Calculated properties

At the r2SCAN+rVV10 level, Cs7Mn2Br11 (C2/m) shows a volume of 36 Å3/atom.